DFT results

Calculations on ScCl2 → ScCl + Cl (gas phase) with ωB97M-V//ωB97X-D3(BJ) (remark: not checked against measurements; a ground state's spin is unsure; spin-contaminated) yield a 0 K bond dissociation energy of 4.97 eV.
With DFT (r2SCAN), we obtain for an In substitutional complexed with a Ge substitutional in diamond cubic silicon (charge -1) (remark: such values missed their lab check; one k-point can split like atoms by about 0.3 eV; the frozen core may make Si's shifts 10 to 20% too large) an initial-state Si 2p core-level binding-energy shift relative to the perfect crystal, averaged over 3 atoms 3.0 Å from the defect center of -0.29 eV, an initial-state Si 2p core-level binding-energy shift relative to the perfect crystal, averaged over 3 atoms 3.2 Å from the defect center of -0.77 eV, an initial-state Si 2p core-level binding-energy shift relative to the perfect crystal, averaged over 4 atoms 4.0 Å from the defect center of -0.23 eV, an initial-state Si 2p core-level binding-energy shift relative to the perfect crystal, averaged over 3 atoms 4.1 Å from the defect center of -0.32 eV and an initial-state Si 2p core-level binding-energy shift relative to the perfect crystal, averaged over 6 atoms 4.9 Å from the defect center of -0.29 eV.
With PBE0-D3(BJ)//ωB97X-D3(BJ), we obtain for the gas-phase dissociative ionization e⁻ + B(SiMe3)Cl2 → BCl2 + SiMe3⁺ + 2 e⁻ (remark: not checked against measurements) an Eth (thermochemical, 0 K) of 9.93 eV.
With PBEsol on r2SCAN geometries, we obtain for Ca on Ga's site at the coherent twin boundary on (111) in GaSb (gallium antimonide) (space group F-43m) (a rotation twin, charge -1) (remark: not checked against measurements) a dopant segregation energy at the site closest to the fault plane, taken from the side of the polar fault with the lower dopant energy, negative values meaning segregation is favored of -0.065 eV and a minimum segregation energy over sites near the planar fault, for the side of the polar fault on which the defect has the lower energy, negative if bound to the fault of -0.077 eV.
With r2SCAN on r2SCAN+rVV10 geometries, we obtain for w-Al0.750Sc0.125B0.125N with a 180° domain wall on (11-20) (the armchair inversion boundary, one random arrangement of 240 sites) (remark: not checked against measurements) a domain wall energy of 182 mJ/m² and an average Peierls-type barrier for one-step motion of a flat domain wall of 171 mJ/m².
Calculations on the mercury–lead neutral-atom pair in isolation (lowest electronic state found, head-on collision, by centre-of-mass energy) with scalar-relativistic r2SCAN (remark: not checked against measurements; lacks spin-orbit coupling, which matters here) yield a minimum approach distance at an energy of 1 eV of 2.269 angstrom, a minimum approach distance at an energy of 3 eV of 2.103 angstrom, a minimum approach distance at an energy of 10 eV of 1.864 angstrom, a minimum approach distance at an energy of 30 eV of 1.617 angstrom and a minimum approach distance at an energy of 100 eV of 1.336 angstrom.
Calculations on Mo replacing In in bixbyite indium(III) oxide (space group Ia-3) (in its lowest form at each charge) with hybrid DFT (HSE06) (remark: the supercell may bias an open shell's anisotropy; not checked against measurements) yield a ΔEf (q = +2, EF = E_VBM) at a hydrostatic volume change ΔV/V0 = -1.5% of -38 meV, a ΔEf (q = +2, EF = E_VBM) at a hydrostatic volume change ΔV/V0 = +1.5% of 34 meV, a strain-induced change in formation energy of the defect in charge state +2 with the Fermi level at the valence band maximum, most favourable orientation, (001) biaxial strain of -2% of -14 meV, a strain-induced change in formation energy of the defect in charge state +2 with the Fermi level at the valence band maximum, most favourable orientation, (001) biaxial strain of +2% of 49 meV, a formation energy at -1% strain under [110] uniaxial stress relative to the unstrained crystal, charge state +2, energetically most favourable orientation, Fermi level at the valence band maximum of -9 meV and a formation energy at +1% strain under [110] uniaxial stress relative to the unstrained crystal, charge state +2, energetically most favourable orientation, Fermi level at the valence band maximum of -11 meV.
With DFT (r2SCAN), we obtain for an O atom (bonded to 1 In, 1 Ga and 1 Zn; to 1 In, 1 Ga and 2 Zn without the defect; 3.64 Å from the defect) at interstitial H (charge -1; as a hydroxyl; nearest metals Ga at 2.6 Å, Zn at 2.6 Å, Zn at 2.7 Å, In at 3.0 Å and Ga at 3.2 Å) in am-InGaZnO4 (remark: not checked against measurements; a learned potential made the glass; it may ionize in a larger cell; metals trap two of the electrons, and in HSE06 such forms are almost never as stable as charge +1; includes a lasting rearrangement of the glass; without the cell's charged background, about 0.2 eV higher per unit of positive charge; with the core hole its sign may differ) an initial-state O 1s core-level binding energy shift relative to the O average in the defect-free film of -0.56 eV and an O 1s BE shift (initial state only, same atom, defective minus pristine) of -0.75 eV.
With DFT (r2SCAN), we obtain for an O atom (bonded to 3 In and 1 Zn; 3.67 Å from the defect) at interstitial H (charge +1; as a hydroxyl; nearest metals Ga at 2.4 Å, In at 2.7 Å, Ga at 2.8 Å, In at 2.8 Å and In at 2.8 Å) in amorphous In-Ga-Zn oxide (In:Ga:Zn = 4:2:3) (remark: such values missed their lab check; a learned potential made the glass) an oxygen-17 quadrupolar coupling C_Q of -2.27 MHz and a ηQ of 0.27.
Calculations on layered perovskite Sr2TiO4 (Ruddlesden-Popper type) with Zr occupying 1 of the Ti sites in every 4 formula units (stress-free, space group P4/m, the ideal Ruddlesden-Popper cell's axes a ≤ b, single domain at 0 K and fixed strain) with DFT (LDA) (remark: the same calculation in r2SCAN+rVV10 missed its lab check) yield a b-axis large-signal dielectric constant κ for a ±1 MV/cm field swing of 73.7, a change in polarization along b on applying 1 MV/cm of 6.44 μC cm⁻² and a stored energy density U under an electric field of 1 MV/cm along b of 3.07 J/cm³.
Calculations on adsorbed XeF2 on bare Co(0001) (coverage 1.19 per nm², reacted: split into Xe (unbound) and 2 × F (on Co), 2 Xe-F bonds opened) with r2SCAN+rVV10 yield a non-local van der Waals contribution to the adsorption energy of -0.32 eV.
With harmonic transition-state theory on RPBE//rev-vdW-DF2, we obtain for NH* + O* → OH* + N* on Ru(10-15) a log₁₀(k1/s⁻¹), forward step, per site with θ = 1 for each adsorbed reactant, T = 200 °C of 4.5, a log₁₀(k1/s⁻¹), forward step, per site with θ = 1 for each adsorbed reactant, T = 300 °C of 5.9, a log₁₀(k1/s⁻¹), forward step, per site with θ = 1 for each adsorbed reactant, T = 400 °C of 6.9 and a log10(k_rev/s⁻¹) at 300 °C, per site at unit coverages of 6.4.
Calculations on the gas-phase dissociative electron attachment e⁻ + GaMe2(O2CH) → GaMe(O2CH)⁻ + CH3 with ωB97M-V//ωB97X-D3(BJ) (remark: not checked against measurements) yield an Eth (thermochemical, 0 K) of 1.68 eV.
With optB88-vdW//r2SCAN+rVV10, we obtain for the reaction Ru(tmm)(CO)3 → Ru(tmm)(CO)2* + CO (Ru(tmm)(CO)3 = tricarbonyl(trimethylenemethane)ruthenium) at a full inhibitor layer of aniline (bound by aniline + OH* → C6H6N* + H2O; 4.2 per nm²), less one molecule per cell, on Cu2O(100) with a bridging OH density of 5.6 nm⁻², as a model of the native oxide on Cu (1.43 nm² cell) (remark: not checked against measurements; from a constrained structure, not a true saddle) a transition-state energy referenced to the reactants at infinite separation of 1.10 eV, a transition-state energy relative to the adsorbed state of 1.94 eV and a ΔETS, inhibited minus uninhibited surface, each at its best site of 0.43 eV.
With r2SCAN on r2SCAN+rVV10 geometries, we obtain for one NO molecule in Si4O5N2 in non-crystalline form (remark: not checked against measurements; a learned potential made the glass; the search can miss sites where the gas takes an electron or reacts) a median permeation activation energy EP (5 cells, maximum along the most favorable pathway through the glass, measured from the free gas) of 1.54 eV.
With ωB97M-V//r2SCAN+rVV10, we obtain for PH3 adsorbed on hydroxylated monoclinic HfO2(-111), with 2.3 terminal OH, 2.3 bridging OH and 2.3 H2O per nm² (coverage 0.76 per nm², intact) (remark: not checked against measurements) an adsorbate binding energy Eb (more negative = stronger binding) of -0.64 eV.
Calculations on gaseous Zr(OMe)3⁻ (anion of: trimethoxozirconium) with ωB97M-V//ωB97X-D3(BJ) yield a ground-state 2S + 1 value of 1.
With ωB97M-V//ωB97X-D3(BJ), we obtain for the gas-phase dissociation AlMe(NCO)⁻ → AlMe + NCO⁻ (remark: not checked against measurements) a ΔE_diss(0 K) of 1.75 eV.
With rev-vdW-DF2//r2SCAN+rVV10, we obtain for the reaction O-SiMe2(NMe2)* + OH → O-SiMe(NMe2)(CH2)* + H2O (hydrogen abstraction by a radical; following O-H* + SiMe2(NMe2)2 → O-SiMe2(NMe2)* + HNMe2; the grafted Si is bonded to one O of the surface) on hydroxylated (101) surface of α-cristobalite SiO2, 4.9 OH nm⁻², all single silanols (1.63 nm² cell) (remark: not checked against measurements; no saddle was found) an overall kinetic barrier for reaction and desorption (largest cumulative climb between any state and a later one) of 0.15 eV.
With hybrid DFT (HSE06), we obtain for polar orthorhombic (Pca21) Hf0.5Zr0.5O2 with In on 12.5% of the cation sites and compensating vacancies on 3.12% of the O sites (stress-free, one quasi-random Hf14Zr14In4O62 cell, single domain, axis 1 the long one and 3 along the polarization as counted from fluorite) (remark: not checked against measurements; functionals disagree widely) a piezoelectric modulus d33 of -0.4 pm/V and a d33,f (clamped film, along c) of -2.04 pm/V.
With scalar-relativistic MP2, we obtain for the manganese–rhodium neutral-atom pair in isolation (lowest electronic state found, head-on collision, by centre-of-mass energy) (remark: not checked against measurements; far from CCSD(T), as second order isn't enough) a minimum approach distance at an energy of 10 eV of 1.382 angstrom and a minimum approach distance at an energy of 30 eV of 1.224 angstrom.
With PBE0-D3(BJ)//ωB97X-D3(BJ), we obtain for SnFBr → SnBr + F (gas phase) (remark: not checked against measurements) a 0 K bond dissociation energy of 4.91 eV.
Calculations on the gas-phase reaction GeI3⁻ → GeI2⁻ + I with ωB97M-V//ωB97X-D3(BJ) (remark: not checked against measurements) yield a ΔE_diss(0 K) of 2.87 eV.
Calculations on gaseous VCl2⁺ (triplet, cation of: vanadium dichloride) with ωB97X-D3(BJ) yield a harmonic vibrational frequency of mode 1 of 3 (ascending order) of 57 cm⁻¹, a harmonic vibrational frequency of mode 2 of 3 (ascending order) of 471 cm⁻¹ and a harmonic vibrational frequency of mode 3 of 3 (ascending order) of 592 cm⁻¹.
Calculations on thermal ALD of MoSi2 on Si-terminated tetragonal MoSi2(112) from MoOCl4, then Si3H8 (doses: 10 Pa for 2 s then 100 Pa for 10 s, with 5 s purges) with a mean-field microkinetic model on optB88-vdW//rev-vdW-DF2 (worse than guessing on published processes) (remark: this model missed its lab check; some by-products' volatility is assumed; saturation is unsure, as dense layers rebuild the surface; no growth of MoSi2, with solid SiO2 favoured; that may be false, as this functional puts deposition too far uphill; not yet steady) yield a net Mo GPC at 200 °C of 0.00 atoms/nm² and a net Si GPC at 200 °C of 0.12 atoms/nm².
With r2SCAN+rVV10, we obtain for wurtzite Al0.67Sc0.33N with B on 8.33% of the cation sites ((0001) film at -2% biaxial strain, one quasi-random Al28Sc16B4N48 cell) a mean Z*⊥(N), perpendicular to c of -2.78 e and a mean c-axis Born effective charge of N of -2.90 e.
With CCSD(T)//ωB97X-D3(BJ), we obtain for the gas-phase dissociative electron attachment e⁻ + SiMe2F2 → SiMe2F + F⁻ (remark: not checked against measurements) an Eth (thermochemical, 0 K) of 3.71 eV.
With hybrid DFT (HSE06), we obtain for an As dangling bond (backed by one As, one Ga and one In) with added Cl near the interface of Al2O3 on As-terminated In0.5Ga0.5As(001) (0.9 Å into the In0.5Ga0.5As from interface 1, the upper As-terminated (001) face of In0.5Ga0.5As against Al2O3) (remark: one site in one model; the passivant doesn't stay bonded at the defect; the defect moves or rebonds away from this site; this method missed its lab check) a Fermi contact coupling of 75As at the atom carrying the most spin, charge state -1 of 60.5 MHz.
Calculations on the gas-phase dissociative ionization e⁻ + WO2(OEt)2 → WO(OEt)2 + O⁺ + 2 e⁻ with B2GP-PLYP-D3(BJ)//ωB97X-D3(BJ) (remark: not checked against measurements) yield an Eth (thermochemical, 0 K) of 20.72 eV.
With CCSD(T)//ωB97X-D3(BJ), we obtain for gaseous B(NMe2)2 (name: bis(dimethylamido)boron) (remark: not checked against measurements) a vertical IE of 6.43 eV and an adiabatic ionisation potential (AIP) of 4.93 eV.
With DFT (PBEsol), we obtain for perovskite SrTiO3 ((110) film clamped to the lattice of SrIrO3, space group Cc, pseudocubic axes a ≤ b) (remark: not checked against measurements; the cell is polar, so this may be a frozen ferroelectric's response; omits the quantum motion that keeps real SrTiO3 non-polar) a P_ionic from formal oxidation states of 17.2 μC cm⁻².
With r2SCAN on r2SCAN+rVV10 geometries, we obtain for an O atom (bonded to Mo; one of 2 alike) of gaseous dichlorodioxomolybdenum (MoO2Cl2) (isolated molecule) a ground-state q_Bader(O) of -0.75 e and a Bader charge of O with the core hole (hole charge included) of -0.47 e.